Q: What does DFT (LDA) give for VFeIrGe (space group F-43m, #216) (remark: not the ground state)?
A: The density of states N(E) averaged over approximately EF ± 0.2 eV is 0.929 states/eV per atom, the average band velocity magnitude at EF is 1.826 10⁵ m/s, the spin polarization near the Fermi level is 71.47 % and the maximum spin magnetic moment on a single atom is 1.471 μB.

Task: estimate the DFT-PBEsol result for Cu6AlSn (space group Pmm2, #25) (uniaxially strained by +3% along [001]).
Answer: density of states N(E) averaged over approximately EF ± 0.2 eV 0.276 states/eV per atom, E_strained − E_unstrained 4.325 meV atom⁻¹ and axial stress under uniaxial loading (tensile positive) 3.431 GPa

Task: estimate the WC result for NiAs-type molybdenum mononitride (space group P63/mmc, #194) (uniaxially strained by +3% along [1-100]).
Answer: density of states N(E) averaged over approximately EF ± 0.2 eV 0.494 states/eV per atom and average band velocity magnitude at EF 6.540 10⁵ m/s

Q: What does PBE+U give for Y2CuO4 (space group I4/mmm, #139) (remark: doubtful)?
A: The density of states N(E) averaged over approximately EF ± 0.2 eV is 0.094 states/eV per atom.

Task: estimate the DFT-r2SCAN result for NbMoN2 (space group P-6m2, #187).
Answer: density of states N(E) averaged over approximately EF ± 0.2 eV 0.457 states/eV per atom and average band velocity magnitude at EF 4.001 10⁵ m/s

Task: estimate the DFT-PBE result for ordered Hf0.5Ti0.5C (space group Cmmm, #65).
Answer: density of states N(E) averaged over approximately EF ± 0.2 eV 0.250 states/eV per atom and average band velocity magnitude at EF 5.863 10⁵ m/s

Task: estimate the DFT-PBE result for Pb2NbSnO6 (space group P4/mmm, #123).
Answer: density of states N(E) averaged over approximately EF ± 0.2 eV 0.306 states/eV per atom

Q: What does DFT-PBE give for YVCoAg (space group Amm2, #38)?
A: The density of states N(E) averaged over approximately EF ± 0.2 eV is 0.678 states/eV per atom and the average band velocity magnitude at EF is 1.961 10⁵ m/s.

Q: What does DFT-PBE give for Ti3Nb2N5 (space group R-3m, #166) (under biaxial strain of -1.2% in the (10-10) plane)?
A: The density of states N(E) averaged over approximately EF ± 0.2 eV is 0.403 states/eV per atom, the E_strained − E_unstrained is 5.151 meV atom⁻¹ and the average of the two in-plane principal stresses (tension taken as positive) is -6.759 GPa.

Q: What does WC give for LaCoO3 (space group Imma)?
A: The density of states N(E) averaged over approximately EF ± 0.2 eV is 0.726 states/eV per atom, the spin polarization near the Fermi level is -64.45 % and the maximum spin magnetic moment on a single atom is 1.052 μB.

Task: estimate the DFT (LDA) result for CoPd3Ni2 (space group C2/m, #12) (ε = -4.5% along [001], all other strain components zero).
Answer: density of states N(E) averaged over approximately EF ± 0.2 eV 1.249 states/eV per atom, spin polarization near the Fermi level -65.45 %, maximum spin magnetic moment on a single atom 1.808 μB, E_strained − E_unstrained 33.51 meV atom⁻¹ and axial stress under uniaxial loading (tensile positive) -20.44 GPa

Q: What does revPBE give for Ni4MgPb (space group P-6m2) (at 10 GPa)?
A: The density of states N(E) averaged over approximately EF ± 0.2 eV is 0.712 states/eV per atom.